Computed values

Crystal, Space group, Case, Method, Remark, Result
Nb6AlGa, #115, 2/2 superlattice, PET-MAD-S 1.6 (machine-learned potential), -, bulk modulus B_0 132 GPa
Hf2ZrTiO8, #115, 1/1 superlattice, GLLB-SC, -, electron band mass 1.86 m₀
FeCoPtNi, #47, -, revTPSS, doubtful: it includes the strain energy of another functional's geometry, E_f -0.15 eV atom⁻¹
Ge2SiCAs4O2, #1, 1/1 superlattice, PBEsol, -, nearest-neighbor distance averaged over C atoms 1.353 Å
HgPbMg2Se4, #156, 2/2 superlattice, PBEsol, -, volume per atom 29.6 Å³ per atom
YScO3, P-3m1, 2 + 2 superlattice, PBEsol, -, volume per atom 12.0 Å³ per atom
CsKSn2P2, #156, 2/2 superlattice, r2SCAN, -, E_f -0.43 eV atom⁻¹
In3GaTeSeS2, P3m1, 1 + 1 superlattice, optB86b-vdW, -, electron band mass 0.12 m₀
Al2TeSe, -, "two-dimensional crystal, 180°-twisted bilayer with Se in the hollow position", HSE06@PBE, doubtful, EA 3.44 eV
InTe (indium monotelluride), -, "two-dimensional crystal, bilayer, parallel stacking, Te above a hollow site", LDA, -, interlayer binding energy of the bilayer 0.225 J m-2
PtO2 (platinum dioxide), -, two-dimensional crystal, rSCAN, -, EA 5.46 eV
AgAuCu2Sn2, #123, 2/2 superlattice, r2SCAN, -, calculated density 10.20 g/cm³; mean nearest-neighbor separation 2.706 Å; unit-cell edge length a 4.124 Å; c-axis length 12.81 Å; average distance d_avg from Ag to the 9 nearest atoms 2.790 Å; average distance d_avg from Au to the 9 nearest atoms 2.801 Å